{"compound": "Sn2Tl3AlLa3", "space_group": "#8", "method": "optB88-vdW", "remark": "doubtful: it includes the strain energy of another functional's geometry", "energy of mixing from La3Tl4Sn2 and La3Al4Sn2 in the C2/m structure [meV/atom]": 26.95}